Simulation summary

| crystal | space group | method | result |
|---|---|---|---|
| Rb3YCl6 (rubidium yttrium chloride) | C2/c | r2SCAN+rVV10 | nearest neighbours (Y–Cl) 2.60 Å; nearest neighbours (Rb–Cl) 3.18 Å |
| Gd2CoAl4Ge2 | I4/mmm | r2SCAN | nearest neighbours (Co–Al) 2.43 Å; nearest neighbours (Al–Ge) 2.79 Å; nearest neighbours (Gd–Ge) 2.95 Å |